First-principles data

r²SCAN predicts that NiCu4Zn5 [P4/mmm] has a resistivity times mean free path along worst axis of 9.49 ×10⁻¹⁶ Ω m².
r²SCAN predicts that CoSnAs [Pmn21] has a field gradient Vzz (Co) of 7.21 ×10²¹ V/m², a field gradient's asymmetry (Co) of 0.94, a quadrupole coupling size (Co) of 73.2 MHz, a highest NQR line (Co) of 14.2 MHz, a field gradient Vzz (Sn) of -17.8 ×10²¹ V/m² and a field gradient's asymmetry (Sn) of 0.08.
r²SCAN gives Rh2NbIn [P4/mmm] a nearest neighbours (Rh–Nb) of 2.76 Å and a nearest neighbours (Rh–In) of 2.81 Å.
r²SCAN gives Mg3Rh3Sb [R-3m] a field gradient Vzz (Sb) of 4.52 ×10²¹ V/m², a field gradient's asymmetry (Sb) of 0.00, a quadrupole coupling size (Sb) of 59.3 MHz and a highest NQR line (Sb) of 17.8 MHz.